TaS2, sheet, two layers, turned 180°, S over Ta by r²SCAN+D3(BJ) → work function φ 5.11 eV